Simulation summary

With PBEsol, we obtain for SnSb2O6 (R3) (35% unlike-species pairs, R3 ordering) a formation enthalpy of -1.28 eV per atom.
With PBEsol, we obtain for AuZn (P6_3/mmc) an a-axis lattice constant of 3.938 Å, a unit-cell parameter c of 5.379 Å, a crystal density of 12.06 g/cm³, an average nearest-neighbor distance of 2.642 Å and a minimum pair distance r_min around Au sites of 2.642 Å.
With r2SCAN+D3(BJ), we obtain for W2SSe2Te (Cm) (+3.6% shear strain between [001] and [010]) an average nearest-neighbor distance of 2.494 Å, a distance from sulfur to the closest atom in its first coordination shell of 2.409 Å and a longest S–neighbour distance in the first coordination sphere of 2.435 Å.
With HSE06, we obtain for Ge2CO6 (C222) a computed Eg (direct) of 5.187 eV.
Calculations on KLaTi2O6 (Cm) with PBE yield an a-axis lattice constant of 5.606 Å, a b-axis length of 5.586 Å, a unit-cell parameter c of 7.860 Å, a crystal density of 4.988 g/cm³ and an average nearest-neighbor distance of 2.065 Å.
Calculations on cubic calcium ruthenium trioxide (Pm-3m) with MACE-MPA-0 (machine-learned potential) yield a formation enthalpy of -1.80 eV per atom.
Calculations on Bi3ScO6 (P3m1) with PBEsol yield a hole effective mass mh* harmonically averaged over directions of 0.681 mₑ.
Calculations on SrHfO3 (R3m) with PET-MAD-S 1.6+D3(BJ) (machine-learned potential) yield a lowest zone-center optical phonon frequency (negative if imaginary) of 25.54 cm⁻¹.
Calculations on ZnPbS2 (P4/nmm) (pressurized to 2 GPa) with rVV10 yield a computed band gap of 0.00 eV.
Calculations on ordered In0.5Ga0.5Te (P-6m2) with r2SCAN yield a computed Eg (direct) of 0.593 eV.
Calculations on yttrium oxyselenide (P-3m1) (uniaxial ε_[0001] = +2%, ε⊥ = 0) with LAK yield a computed Eg (direct) of 2.978 eV.
Calculations on a nanosheet of niobium oxydiiodide with AM05 (remark: doubtful) yield an electron effective mass m* of 0.29 mₑ.
Calculations on Ti4Pd7Ge6 (Im-3m) with PET-OMat-S (machine-learned potential) yield a B0 of 140 GPa.
Calculations on CsRbCl8 (Pc) with MACE-MPA-0 (machine-learned potential) yield a volume per atom of 35.1 Å^3/atom.
Calculations on WMoS2Se2 (P3m1) (+2% strain applied along the [11-20] axis) with GFN1-xTB (tight binding) yield an electron effective mass m* of 0.93 mₑ.
With PBEsol+U, we obtain for rhodochrosite (MnCO3) (R-3c) (spins alternating (10-10) planes) (remark: doubtful: it includes the strain energy of another functional's geometry) an energy relative to the FM-initialized state of -15.85 meV per Mn atom.
Experiment gives unstrained SiC (3C, F-43m) a hole mass of 0.45 m_e. Calculations on 3C-SiC (F-43m) (-0.75% uniaxial strain along [110]) with PBE yield a hole effective mass mh* harmonically averaged over directions of 0.490 mₑ, a strain energy of 1.004 meV atom⁻¹ and a uniaxial stress (+ tensile, − compressive) of -3.436 GPa.
With PET-OMat-S (machine-learned potential), we obtain for TiCoSi (P-62m) (ε_biax = -3% in the (0001) plane) a strain energy of 20.31 meV atom⁻¹ and a mean biaxial stress (tension positive) of -8.938 GPa.
Experimentally, MnS2 (pyrite, Pa-3) has an ordered moment of 5 μB (for Mn). With RPBE, we obtain for MnS2 (Pa-3) a DOS within ~0.4 eV of EF of 0.489 states/eV per atom, a spin polarization near the Fermi level of -94.81 % and a maximum local spin moment of 1.088 μ_B.
With PBE, we obtain for SnSiO4 (F-43m) a lowest zone-center optical phonon frequency (negative if imaginary) of -121.1 cm⁻¹, an orientationally averaged electronic relative permittivity εr,∞ of 2.247, a zero-frequency electronic refractive index (directional average) of 1.499 and a Δn (ne − no) of 0.000.
With HSE06@PBE, we obtain for Li2ZrMoO6 (R3) (pressurized to 7.5 GPa) a computed Eg (direct) of 4.612 eV.
In experiments on S (amorphous, glassy), the Poisson's ratio is 0.379 (273 K). Calculations on sulphur (P3_121) with PBE yield a stiffness matrix element C33 of 92.68 GPa, a stiffness matrix element C44 of 0.81 GPa and a VRH Poisson's ratio of 0.251.
With HSE06@PBE, we obtain for In3GaSe2S2 (P3m1) (-4.5% biaxial strain in (0001), no Poisson relaxation) a computed Eg (direct) of 1.971 eV.
With rev-vdW-DF2, we obtain for Ge4SSe2Te (Pm) (-1.5% strain applied along the [010] axis) a hole effective mass mh* harmonically averaged over directions of 0.304 mₑ, a strain energy of 0.974 meV atom⁻¹ and a uniaxial stress (+ tensile, − compressive) of -0.813 GPa.
With r2SCAN, we obtain for Sc4AlGaN6 (C2/m) (ε_biax = +2.4% in the (001) plane) a volume per atom of 11.0 Å^3/atom.
Calculations on tungsten disulphide (P6_3/mmc) (-0.75% strain applied along the [1-100] axis) with PBE+D3(BJ) yield a static dielectric constant ε0 of 11.6.
With revPBE, we obtain for ordered In0.5Al0.5Sb (P-4m2) (ε_biax = -1% in the (110) plane) a hole effective mass mh* harmonically averaged over directions of 0.097 mₑ.
With PBE, we obtain for BaSrTi2O6 (I4mm) (remark: doubtful) a hole effective mass mh* harmonically averaged over directions of 1.260 mₑ.
Calculations on B2 CoTi with revTPSS yield a volume per atom of 12.9 Å^3/atom.
Calculations on PbLaSn2O6 (R32) with LDA yield a formation enthalpy of -2.02 eV per atom.
With PBE, we obtain for Li2CaZrO4 (P-3m1) a computed band gap of 0.43 eV.
Calculations on MnFeBi (P-62m) with PBEsol yield a formation enthalpy of 0.57 eV per atom.